Computed values

| Compound | Case | Functional | Remark | Result |
|---|---|---|---|---|
| amorphous ternary oxide containing indium and gallium in a mole ratio of 1 to 5 | O atom (bonded to 3 Ga at 1.88 to 1.98 Å), defect-free, quenched sample 6 | r2SCAN with semicore states | such values missed their lab check; a learned potential made the glass | ¹⁷O QCC (C_Q) 6.63 MHz |
| hydroxylated (001) surface of monoclinic HfO2 with 7.6 bridging OH groups per nm² | band of the bend of OH bonded to two Hf (the 2nd highest in wavenumber of 3 such; one mode per cell) at the reacting site before the step O-H* + O-HfCl3* → (O)2HfCl2* + HCl (earlier: HfCl4 binds at O-H and loses Cl as HCl; one surface proton had also moved), 1.1 nm² cell | DFT (PBEsol) | not checked against measurements | integrated IR absorption intensity per cell, polarised along the surface normal 0.8 km/mol |
| Br-Ge(100) surface (2×1, 1 Br on each dimer atom) | etch step (*Ge)2(*GeBr)GeBr + H2O(g) → (*Ge)2(*GeBr)Ge(OH) + HBr(g) (H2O replacing Br), 1.28 nm² cell | r2SCAN+rVV10 | - | zero-point energy correction to the barrier relative to the adsorbed reactant -0.13 eV; zero-point correction to the barrier measured from the separated reactants -0.06 eV; ΔE_ZPE of adsorption into the pre-reaction state 0.07 eV; zero-point contribution to ΔE_rxn from separated reactants to separated products -0.07 eV |
| wurtzite ZnO doped with Sn (2.08% of cation sites), charge-compensated by cation vacancies (2.08% of cation sites) | stress-free, one quasi-random Zn46SnO48 cell, single domain | DFT (LDA) | not checked against measurements; the gap is narrow, which makes responses unsure | elastic tensor component C11 206 GPa; elastic tensor component C12 130 GPa; elastic tensor component C13 112 GPa; elastic tensor component C33 206 GPa; elastic tensor component C44 37 GPa |